DFT results

hexagonal BaGeTeO6 in P-6c2 | r2SCAN meta-GGA | formation energy: -1.96 eV/atom
monoclinic Y3S4 in C2/m | r2SCAN+rVV10 | formation energy: -2.37 eV/atom
Bi4Si3O12 in I-43d | r2SCAN meta-GGA | formation energy: -2.18 eV/atom
monoclinic HgGa4Sb4Te in Cm | HSE06 hybrid DFT | formation energy: -0.25 eV/atom